First-principles data

Task: estimate the PBEsol on HSE06 geometries result for La-site Sn in hexagonal lanthana (0 charge state, S = 1/2, near-C3v symmetry) (remark: this charge is never the stable one).
Answer: spin population summed over all La atoms 0.07 electrons, spin population summed over all O atoms 0.54 electrons and spin population summed over all Sn atoms 0.39 electrons